Simulation summary

formula & symmetry & theory & result \\
\hline
tetragonal yttrium scandium gold nitride (Y₂ScAuN) & No. 123 & DFT-r2SCAN & nearest-neighbour Sc–N distance 2.13 Å; nearest-neighbour Y–N distance 2.41 Å; nearest-neighbour Y–Au distance 3.22 Å \\
tetragonal barium yttrium bismuth sulfide (Ba₂Y₂Bi₂S) & No. 139 & r2SCAN+rVV10 & nearest-neighbour Y–S distance 2.60 Å; nearest-neighbour Ba–S distance 3.10 Å; nearest-neighbour Y–Bi distance 3.39 Å \\
monoclinic sodium vanadium tungsten oxide (NaVWO₆) & No. 8 & DFT-r2SCAN & nearest-neighbour V–O distance 1.61 Å; nearest-neighbour W–O distance 1.73 Å; nearest-neighbour Na–O distance 2.34 Å \\
rhombohedral zirconium carbide (Zr₃C) & No. 166 & DFT-r2SCAN & nearest-neighbour Zr–C distance 2.31 Å; dNN(Zr–Zr) 3.23 Å \\
orthorhombic Zr₆FeCo intermetallic & No. 38 & DFT-r2SCAN & nearest-neighbour Zr–Co distance 2.60 Å; nearest-neighbour Zr–Fe distance 2.61 Å \\
CaNiSn & P4/nmm & DFT-r2SCAN & nearest-neighbour Ni–Sn distance 2.58 Å; nearest-neighbour Ca–Ni distance 3.06 Å \\
cubic I4 K12 O3 S1 & No. 229 & r2SCAN+rVV10 & nearest-neighbour K–O distance 2.50 Å; nearest-neighbour K–S distance 2.92 Å; nearest-neighbour K–I distance 3.83 Å \\
monoclinic sodium neodymium actinium telluride (Na₃Nd₂AcTe₆) & No. 12 & r2SCAN+rVV10 & nearest-neighbour Na–Te distance 3.18 Å; nearest-neighbour Nd–Te distance 3.18 Å; nearest-neighbour Ac–Te distance 3.30 Å \\
tetragonal Cl4 S1 Tl6 & No. 128 & r2SCAN+rVV10 & nearest-neighbour Tl–S distance 2.81 Å; nearest-neighbour Tl–Cl distance 3.15 Å \\
rhombohedral manganese gold telluride (MnAuTe₂) & No. 166 & r2SCAN+rVV10 & nearest-neighbour Au–Te distance 2.57 Å; nearest-neighbour Mn–Te distance 2.77 Å \\
trigonal barium bismuth scandium oxide (Ba₃Bi₂ScO₉) & No. 164 & DFT-r2SCAN & nearest-neighbour Sc–O distance 2.10 Å; nearest-neighbour Bi–O distance 2.11 Å; nearest-neighbour Ba–O distance 2.98 Å \\
Rb2Pm2HfTe6 & C2/m & r2SCAN+rVV10 & nearest-neighbour Hf–Te distance 2.92 Å; nearest-neighbour Pm–Te distance 3.14 Å; nearest-neighbour Rb–Te distance 3.60 Å \\
KAmO2(CO3) & P63/mmc & DFT-r2SCAN & nearest-neighbour C–O distance 1.29 Å; nearest-neighbour Am–O distance 1.80 Å; nearest-neighbour K–O distance 2.97 Å \\
tetragonal O1 Se1 Sr2 & No. 129 & r2SCAN+rVV10 & nearest-neighbour Sr–O distance 2.33 Å; nearest-neighbour Sr–Se distance 3.18 Å \\
orthorhombic Ti₃Cr₂Ga₆ intermetallic & No. 59 & DFT-r2SCAN & nearest-neighbour Cr–Ga distance 2.54 Å; dNN(Ga–Ga) 2.54 Å; nearest-neighbour Ti–Ga distance 2.60 Å \\
trigonal HfPt₃Zn₂ intermetallic & No. 164 & DFT-r2SCAN & nearest-neighbour Pt–Zn distance 2.55 Å; nearest-neighbour Hf–Pt distance 2.74 Å \\